Experimentally, MnP4 (P-1) has a density of 4.065 g/cm³ (triclinic 2-layer (2L), 298 K, X-ray density).
Q: What does r2SCAN+rVV10 give for 2-MnP4?
A: The mass density is 4.12 g/cm³, the energy above the convex hull of competing phases is -74 meV per atom and the cohesive energy Ec is 3.90 eV/atom.

Task: estimate the r2SCAN+rVV10 result for TlSnS3 (space group P-1).
Answer: mass density 5.36 g/cm³, energy above the convex hull of competing phases 30 meV per atom and cohesive energy Ec 3.45 eV/atom

In experiments on Bi4S3 (R-3m), the density is 7.97 g/cm³ (ikunolite).
Task: estimate the r2SCAN+rVV10 result for ikunolite (Bi4S3).
Answer: mass density 7.75 g/cm³, energy above the convex hull of competing phases 41 meV per atom, cohesive energy Ec 3.03 eV/atom and total DOS at the Fermi energy 0.12 per eV per atom

Q: What does r²SCAN give for TbGa3 (space group P63/mmc)?
A: The mass density is 7.98 g/cm³, the energy above the convex hull of competing phases is -5 meV per atom and the total DOS at the Fermi energy is 0.25 per eV per atom.

Task: estimate the r²SCAN result for BaAg3Al5 (space group Cmcm).
Answer: mass density 5.26 g/cm³, energy above the convex hull of competing phases 14 meV per atom, cohesive energy Ec 3.37 eV/atom and total DOS at the Fermi energy 0.32 per eV per atom

Q: What does r²SCAN give for Li2AcCu9 (space group R-3m)?
A: The mass density is 7.55 g/cm³, the energy above the convex hull of competing phases is 36 meV per atom, the cohesive energy Ec is 3.53 eV/atom and the total DOS at the Fermi energy is 0.39 per eV per atom.

Measurements on Nb4AlC3 (P63/mmc) find a density of 7 g/cm³ (413 MAX phase).
Task: estimate the r²SCAN result for Nb4AlC3 (space group P63/mmc).
Answer: mass density 6.95 g/cm³, energy above the convex hull of competing phases 10 meV per atom, cohesive energy Ec 7.17 eV/atom and total DOS at the Fermi energy 0.28 per eV per atom

Q: What does LDA give for HfAl4C4 (space group P-3m1)?
A: The mass density is 5.44 g/cm³, the energy above the convex hull of competing phases is 19 meV per atom and the total DOS at the Fermi energy is 0.14 per eV per atom.

Task: estimate the r2SCAN+rVV10 result for Ho3AsS2 (space group Immm).
Answer: mass density 8.18 g/cm³, energy above the convex hull of competing phases -3 meV per atom and total DOS at the Fermi energy 0.35 per eV per atom

In experiments on FeS (mackinawite, P4/nmm), the density is 4.3 g/cm³ (natural mineral, minor Ni, calculated from X-ray cell). In experiments on FeS (phase not stated), the cohesive energy is 792 kJ/mol, or 4.1 eV per atom (heats of formation).
Task: estimate the r²SCAN result for tetragonal FeS (treated as non-magnetic).
Answer: mass density 4.39 g/cm³, cohesive energy Ec 4.12 eV/atom and total DOS at the Fermi energy 0.405 per eV per atom

Experiment gives ZnSnSb2 (I-42d) a density of 5.752 g/cm³ (chalcopyrite, X-ray).
Q: What does r2SCAN+rVV10 give for chalcopyrite-type ZnSnSb2?
A: The mass density is 5.72 g/cm³, the energy above the convex hull of competing phases is -41 meV per atom and the cohesive energy Ec is 2.77 eV/atom.

Task: estimate the r2SCAN+rVV10 result for Ga2SnTe (space group I-42d).
Answer: mass density 5.43 g/cm³, energy above the convex hull of competing phases 41 meV per atom and cohesive energy Ec 3.18 eV/atom

Q: What does r²SCAN give for RaCaO2 (space group Pnma)?
A: The mass density is 6.65 g/cm³, the energy above the convex hull of competing phases is 53 meV per atom and the cohesive energy Ec is 5.13 eV/atom.

As measured, SrNb2O6 (monoclinic, P21/c) has a density of 5.11 g/cm³ (298 K).
Task: estimate the r²SCAN result for SrNb2O6 (space group Pbcn).
Answer: mass density 5.07 g/cm³, energy above the convex hull of competing phases 13 meV per atom and cohesive energy Ec 6.64 eV/atom

Task: estimate the r²SCAN result for η-carbide W3Mn3C.
Answer: mass density 13.54 g/cm³, energy above the convex hull of competing phases 68 meV per atom, cohesive energy Ec 5.87 eV/atom and total DOS at the Fermi energy 0.41 per eV per atom

Q: What does r2SCANh give for ordered Mg0.0625Zn0.9375O (space group Cm)?
A: The mass density is 5.57 g/cm³ and the energy above the convex hull of competing phases is 6 meV per atom.

Task: estimate the r²SCAN result for Y4MgGa12 (space group Im-3m).
Answer: mass density 6.12 g/cm³, energy above the convex hull of competing phases 46 meV per atom, cohesive energy Ec 3.61 eV/atom and total DOS at the Fermi energy 0.43 per eV per atom

Task: estimate the r²SCAN result for AgCuHgSiSe4 (space group I-4).
Answer: mass density 6.18 g/cm³, energy above the convex hull of competing phases 8 meV per atom and cohesive energy Ec 3.08 eV/atom

In experiments on La2CuO4 (Cmce), the density is 7.03 g/cm³ (single crystal, annealed in N2).
Task: estimate the r²SCAN result for T′-La2CuO4 (space group I4/mmm).
Answer: mass density 6.64 g/cm³, energy above the convex hull of competing phases -6 meV per atom and total DOS at the Fermi energy 0.11 per eV per atom

Task: estimate the r2SCAN+U result for åkermanite-type Sr2CoSi2O7.
Answer: mass density 4.01 g/cm³ and energy above the convex hull of competing phases -17 meV per atom

Q: What does r²SCAN give for KHS2O7 (space group P21/c)?
A: The mass density is 2.38 g/cm³, the energy above the convex hull of competing phases is -18 meV per atom and the cohesive energy Ec is 4.15 eV/atom.

Task: estimate the r2SCAN+rVV10 result for Mg2Ni6B (space group Fm-3m).
Answer: mass density 6.85 g/cm³, energy above the convex hull of competing phases 9 meV per atom, cohesive energy Ec 4.59 eV/atom and total DOS at the Fermi energy 0.77 per eV per atom

Experiment gives TiS (P63/mmc) a density of 4.57 g/cm³ (x-ray).
Task: estimate the r²SCAN result for NiAs-type TiS.
Answer: mass density 4.48 g/cm³, energy above the convex hull of competing phases 65 meV per atom, cohesive energy Ec 5.40 eV/atom and total DOS at the Fermi energy 0.71 per eV per atom

Task: estimate the r2SCAN+rVV10 result for NaInSe2 (space group R-3m).
Answer: mass density 5.19 g/cm³, energy above the convex hull of competing phases -63 meV per atom and cohesive energy Ec 3.31 eV/atom

Task: estimate the r²SCAN result for SrCu4As2 (space group R-3m).
Answer: mass density 6.93 g/cm³, energy above the convex hull of competing phases 28 meV per atom, cohesive energy Ec 3.71 eV/atom and total DOS at the Fermi energy 0.21 per eV per atom

Task: estimate the r²SCAN result for Na3Mn2SbO6 (space group C2/m).
Answer: mass density 4.72 g/cm³, energy above the convex hull of competing phases 46 meV per atom and cohesive energy Ec 4.32 eV/atom

Q: What does r²SCAN give for MnCo7Pd24 (space group Pm-3m)?
A: The mass density is 10.96 g/cm³, the energy above the convex hull of competing phases is 31 meV per atom, the cohesive energy Ec is 4.25 eV/atom and the total DOS at the Fermi energy is 1.14 per eV per atom.

Task: estimate the r²SCAN result for YAgGa (space group C2/m).
Answer: mass density 7.02 g/cm³, energy above the convex hull of competing phases 29 meV per atom, cohesive energy Ec 3.82 eV/atom and total DOS at the Fermi energy 0.43 per eV per atom

Task: estimate the r²SCAN result for AlTi2O5 (space group Cmcm).
Answer: mass density 3.88 g/cm³, energy above the convex hull of competing phases 28 meV per atom and cohesive energy Ec 6.65 eV/atom

Q: What does r²SCAN give for SrMn2P2 (space group I4/mmm)?
A: The mass density is 4.36 g/cm³, the energy above the convex hull of competing phases is -123 meV per atom and the cohesive energy Ec is 4.00 eV/atom.

Q: What does r²SCAN give for Li4Pr3Sn4 (space group Immm)?
A: The mass density is 5.76 g/cm³, the energy above the convex hull of competing phases is -20 meV per atom and the total DOS at the Fermi energy is 0.23 per eV per atom.

Task: estimate the r²SCAN result for NdCo9Si2 (space group I41/amd).
Answer: mass density 8.10 g/cm³, energy above the convex hull of competing phases 99 meV per atom and total DOS at the Fermi energy 0.70 per eV per atom